First-principles data

HCOOH* dissociation to COOH* + H* on C$_{6}$H$_{6}$/Mo(321) with 1.2 C$_{6}$H$_{6}$ species/nm², supercell area of 1.67 nm²; rev-vdW-DF2 (remark: not checked against measurements); energy of reaction with all species adsorbed separately: -0.61 eV
gas-phase dissociative ionization e⁻ + Hf(NMe2) → Hf + NMe2⁺ (rearranged) + 2 e⁻; B2GP-PLYP-D3(BJ)//ωB97X-D3(BJ) (remark: not checked against measurements; an atom's spin-orbit lowering may be too small); 0 K thermochemical limit for the reaction: 9.77 eV
amorphous In-Ga-Zn-O (In:Ga:Zn = 4:1:1), Ga atom (neighbours O at 1.82, 1.86 and 1.86 Å; H at 1.65 Å; nearest metal In at 3.14 Å; 1.65 Å from the defect) at an O vacancy holding one H (charge +1; as H on metal; the missing O was bonded to 2 In, 1 Ga and 1 Zn; nearest metals Ga at 1.9 Å, In at 2.3 Å, Zn at 2.5 Å, In at 2.7 Å and In at 3.9 Å); r2SCAN ΔSCF (remark: not checked against measurements; a learned potential made the glass; without the cell's charged background, about 0.2 eV higher per unit of positive charge); XPS chemical shift ΔE$_{b}$ of the Ga 2p level relative to its mean in the defect-free film: 0.28 eV
V_O defect in the interface region of a-Al$_{2}$O$_{3}$ on a-SiO$_{2}$, 0.9 Å into the amorphous SiO2 from interface 1, total charge 0, reaction: Si-Si + H2O → Si-OH + H-Si; r2SCAN (remark: one path at one site in one model; an end point may not be fully relaxed; more than one step, with one saddle converged; not checked against measurements); activation energy of the forward reaction: 1.94 eV
initially bare GaN(10-10), after adsorbing 2.0 Cl per nm², 0.99 nm² cell; r2SCAN+rVV10; mean Bader charge of added Cl bonded to 1 Ga: -0.61 e; d(Cl-Ga), mean for added Cl bonded to 1 Ga: 2.157 Å
SiO$_{2}$ model cluster SiF$_{3}$-OSi(OH)$_{3}$ at the first transition state of its silicon–oxygen bond cleavage by H$_{3}$PO$_{4}$ in aqueous medium, no further explicit waters, etchant at 1 mol/L, associative path; at this point: Si-O forms; ωB97M-V/SMD//B3LYP-D4; Wiberg bond index of the Si–O bond to the leaving group: 0.74; charge of the central Si in Knizia's intrinsic atomic orbital scheme: 2.08 e; intrinsic atomic orbital (IAO) charge of the departing oxygen: -1.02 e; forming-bond Si–O Wiberg index: 0.24
amorphous In-Ga-Zn-O (In:Ga:Zn = 2:3:1), O atom (neighbours Ga at 1.79 Å (which has 4 O), In at 2.11 Å (5 O), In at 2.14 Å (6 O); 3.22 Å from the defect) at an O vacancy with one H 2.5 Å away (charge -1; as H on metal; the missing O was bonded to 2 Ga and 1 Zn; the metals nearest to the vacant site are Ga at 1.4 Å, Zn at 1.6 Å, Ga at 2.9 Å, Ga at 3.4 Å and Zn at 3.4 Å); r2SCAN (remark: not checked against measurements; a learned potential made the glass; metals trap two of the electrons, and in HSE06 such forms are almost never as stable as charge +1; without the cell's charged background, about 0.2 eV higher per unit of positive charge; with the core hole its sign may differ); initial-state contribution to the O 1s binding energy shift from the average over O atoms in the defect-free film: -0.12 eV; change in the atom's initial-state O 1s binding energy on introducing the defect: -0.88 eV
Ba-W co-doped Pbcn Hf$_{0.5}$Zr$_{0.5}$O$_{2}$ (6.25 cat.% Ba, 6.25 cat.% W), fully relaxed, single Hf$_{14}$Zr$_{14}$Ba$_{2}$W$_{2}$O$_{64}$ SQS; r2SCAN+rVV10; mean Ba charge state from Bader partitioning, positive for electron loss: 1.56 e; mean Hf charge state from Bader partitioning, positive for electron loss: 2.72 e; mean Zr charge state from Bader partitioning, positive for electron loss: 2.69 e; mean W charge state from Bader partitioning, positive for electron loss: 3.14 e; mean O charge state from Bader partitioning, positive for electron loss: -1.33 e